Task: estimate the r2SCAN+rVV10, from the optical spectrum result for Sn4TlBa (space group P6/mmm).
Answer: plasma energy of the free electrons 5.70 eV

Task: estimate the DFT-HSE06 result for Lu3GaZr2F20 (space group P1).
Answer: calculated least direct gap 8.47 eV

Q: What does DFT-r2SCAN give for AlTiOs2 (space group Fm-3m)?
A: The root-mean-square Fermi velocity is 4.48 10⁵ m/s.

Task: estimate the isotropic Eliashberg theory in r2SCAN result for Al7AgCa2 (space group P4mm).
Answer: superconducting temperature by isotropic Eliashberg theory in r2SCAN 0.0 K

Q: What does DFT-PBE give for Bi2PbO4 (space group Cmc2_1) (element: Bi)?
A: The field gradient Vzz at Bi is -46.74 10²¹ V/m², the asymmetry η of the gradient at Bi is 0.44, the quadrupole coupling of ²⁰⁹Bi is 477 MHz and the frequency of ²⁰⁹Bi's highest NQR line is 78.2 MHz.

Q: What does the Bethe-Salpeter equation (on r2SCAN's bands) give for BiAlWO6 (space group P3)?
A: The binding energy of the lowest singlet exciton by the Bethe-Salpeter equation is 0.365 eV, the height of the first bright exciton above the lowest singlet is 126 meV, the total oscillator strength of the first bright exciton is 0.97 per nm³, the best-polarised oscillator strength of the first bright exciton is 1.5 per nm³ and the height of the lowest singlet exciton above the lowest triplet is 58.1 meV.

Q: What does PBEsol, harmonic give for CoSmCaO4 (space group I4mm)?
A: The lowest optical phonon at Γ (negative if imaginary) by PBEsol is 114 cm⁻¹, the highest phonon at Γ without the LO shift by PBEsol is 692 cm⁻¹, the lowest phonon among the waves that double the cell (negative if imaginary) by PBEsol is -53 cm⁻¹, the most imaginary phonon (negative, or 0 if there is none) by PBEsol is -53 cm⁻¹ and the top of the phonon spectrum by PBEsol is 753 cm⁻¹.

Q: What does r2SCAN+rVV10 give for half-Heusler SnPtMn (space group F-43m)?
A: The net moment is 1.31 μB/atom.
Experiment gives it a saturation moment per atom of 1.17 μB (ground state).